DFT results

phonons alone in r²SCAN, at 300 K run on orthorhombic Sc3Ni2Zn3 (Cmcm), spin-orbit: if heavy finished: ρph(300 K) = 85.10 μΩ-cm, electron λ_mfp (300 K, r2SCAN, any SOC correction applied) = 2.1 nm
r²SCAN's bands fitted to HSE06's (with spin-orbit coupling) run on monoclinic K2PbIn2O6 (C2/m), temperature: 900, bands: hse06, doping: 19 finished: signed HSE06+SOC energy gap of the underlying bands (negative = overlap) = 3.11 eV
r²SCAN+rVV10 run on Sr2Y3Te6 (C2/m) finished: incompressibility = 42 GPa
r²SCAN run on orthorhombic Nd11Au4In9 (Cmmm), (230) facet finished: γ_surf = 0.99 J m-2
r²SCAN+rVV10 run on monoclinic RbIn2As2 (C2/m), (201) facet finished: γ_surf = 0.34 J m-2
r²SCAN+rVV10 run on tetragonal CuZn2AlSe4 (I-42m) finished: magnetic moment = 0.00 μB/atom
r²SCAN+rVV10 run on Cs2ZrW3O12 (C2) finished: G = 56 GPa, Young's modulus = 140 GPa
DEVSIM, from AMSET on HSE06's bands run on rhombohedral Ho2CCl2 (R-3m) finished: Ion (n-type FET) = 401 μA/μm
r²SCAN+rVV10 run on samarium orthoaluminate perovskite (remark: 4f moments left out) finished: magnetic moment = 0.00 μB/atom
r²SCAN run on orthorhombic K2ZrSe3 (Cmc2_1) finished: heat of formation = -1.58 eV/atom
r²SCAN+rVV10 run on orthorhombic Rb3SbSe4 (Pnma) finished: magnetic moment = 0.00 μB/atom
Boltzmann equation in r²SCAN+U run on ilmenite NiTiO3 (R-3) finished: relative contribution of phonon coherences to the lattice thermal conductivity at 300 K (BTE, r2SCAN+U) = 4.00 %, r2SCAN+U average phonon linewidth-to-frequency ratio at 300 K = 2.0 %
Boltzmann equation in r²SCAN+U run on monoclinic Pr2MnTiO6 (P2_1/c) (remark: without scattering by spins) finished: κL,max/κL,min (r2SCAN+U, 300 K) = 1.35, lattice thermal conductivity along the least conductive direction at 300 K (r2SCAN+U) = 3.35 W/(m·K), average lattice thermal conductivity at 300 K from the Boltzmann transport equation with r2SCAN+U = 4.03 W/(m·K)
r²SCAN run on cubic Zr3AlC4 (Pm-3m) finished: atomic volume = 12.5 Å^3/atom
r²SCAN run on Ho2Hf2O7 pyrochlore finished: G = 105 GPa, Young's modulus = 266 GPa
r²SCAN run on rhombohedral SnV6O12 (R-3) (remark: the magnetic order is undecided) finished: largest atomic magnetic moment = 1.33 μ_B, volume magnetization μ0M = 0.61 T, modulus of the electron spin polarization P(EF) = 100 %, energy by which FM order is favored over the best competing order = 1 meV per magnetic atom
r²SCAN run on Sc4Bi2O (I4/mmm), (001) surface finished: vacuum work function = 2.89 eV
r²SCAN run on trigonal PtAg2 (P-3m1) finished: atomic volume = 16.3 Å^3/atom
r²SCAN run on cubic CaAl2O4 (monocalcium aluminate) (Fd-3m), (311) facet (remark: perhaps lowered by a distortion) finished: γ_surf = 0.97 J m-2
r²SCAN run on orthorhombic ZrGe2 (zirconium digermanide) (Cmcm) finished: G = 79 GPa, Young's modulus = 193 GPa
r²SCAN run on monoclinic Sc6GeS3 (P2_1/m) finished: heat of formation = -1.46 eV/atom
r²SCAN+rVV10 run on PbGeS2 (Pmc21), (001) surface (remark: may be polar) finished: γ_surf = 0.49 J m-2
HSE run on Mg2VO4 (I41/amd) finished: birefringence Δn (λ = 193 nm, HSE06 bands) = 0.219, HSE06 refractive index at 193 nm = 2.33
r²SCAN run on tetragonal LiBiPd2O4 (P4/nmm), (001) facet finished: valence band maximum below the vacuum level = 3.38 eV